Computed values

Ni3SiB (C2/m) by r²SCAN -> modulus of rigidity (G) 73 GPa, Young's modulus 196 GPa